crystal, symmetry, case, functional, remark, result, experiment
Ag2HgZnBr4 (213) surface, I-42m, -, r²SCAN, perhaps lowered by a distortion, surface energy 0.03 J/m², -
NiFe2O4 (110) surface, C2/m, -, r²SCAN+U, -, surface energy 1.56 J/m², -
C28H30O2N8Se8S4, P-1, -, HSE06+D3, -, net moment 0.00 μB per atom, -
CoWO3(BO3), P2_1/m, -, r²SCAN+U, -, energy of formation -1.85 eV per atom, -
La2Cr2B3, P-3m1, -, r²SCAN, -, computed band gap 0.00 eV, -
U3Si, P4_2/mmc, -, r²SCAN, -, computed band gap 0.00 eV, "U3Si (phase not stated): band gap 0 eV (metallic, no gap)"
YCu5S4, C2/m, -, r²SCAN+rVV10, -, volume 16.2 Å³ per atom, -
Bi4O2(SO4)S3, P-1, -, r²SCAN+rVV10, -, volume 17.9 Å³ per atom, -
Ag3SbO3, R-3, -, r²SCAN+rVV10, -, net moment 0.00 μB per atom, -
Zr2Zn2Sn, Immm, -, r²SCAN, -, volume 19.1 Å³ per atom, -
Mg2TaO4, P1, NM calculation, r²SCAN, -, computed band gap 0.74 eV, -
VO, Pm-3m, -, r²SCAN, -, density 5.62 g/cm³; energy above competing phases 67 meV/atom; cohesive energy 5.95 eV/atom; states at Fermi level 0.49 per eV per atom, "VO (Fm-3m): density 5.76 g/cm³ (288 to 298 K); VO (cubic, Fm-3m): cohesive energy 6.1555 eV per atom (0 K)"
Zn2Nb2Se5, P-3m1, NM calculation, r²SCAN+rVV10, -, volume 21.1 Å³ per atom, -
ScIrS3, R-3m, -, r²SCAN+rVV10, -, volume 19.3 Å³ per atom, -
RbKAgO(NO3), P2, -, r²SCAN, -, energy of formation -0.93 eV per atom, -
BiPtO4, P1, -, r²SCAN+rVV10, -, energy of formation -0.94 eV per atom, -
SrMn2P2, P-3m1, -, r²SCAN+rVV10, -, volume 20.9 Å³ per atom, -
BaLa5Ga3, Pmc2_1, -, r²SCAN, -, volume 32.7 Å³ per atom, -
CaZnUO5, I4/mmm, -, r²SCAN, -, net moment 0.00 μB per atom, -
Ni3Pt2Cu3, R-3m, "double counting: fixed, bands: pbesol, kelvin: 600", "PBEsol+DMFT at 600 K with a fixed double counting, paramagnetic", -, "paramagnet's gap by DMFT 0.0 eV; mass enhancement by DMFT 1.67; electronic heat capacity coefficient γ by DMFT, per formula unit 43.2 mJ/(mol K²); paramagnet's largest lasting local moment along one axis by DMFT 0.30 μB; largest instantaneous local moment along one axis by DMFT 1.04 μB", -
LaTa2NbN6, Cm, -, r²SCAN, -, density 8.47 g/cm³; energy above competing phases 1 meV/atom; cohesive energy 6.85 eV/atom, -
Lu2Co15Ru2, R-3m, "double counting: fixed, kelvin: 600", "PBEsol+DMFT at 600 K with a fixed double counting, paramagnetic", -, "paramagnet's gap by DMFT 0.0 eV; mass enhancement by DMFT 1.90; electronic heat capacity coefficient γ by DMFT, per formula unit 202.0 mJ/(mol K²); paramagnet's largest lasting local moment along one axis by DMFT 0.60 μB; largest instantaneous local moment along one axis by DMFT 1.57 μB", -
GeTaSe4, C2/m, -, r²SCAN+rVV10, -, volume 25.2 Å³ per atom, -
MgIrAs2Se6, Pca2_1, -, r²SCAN+rVV10, -, net moment 0.00 μB per atom, -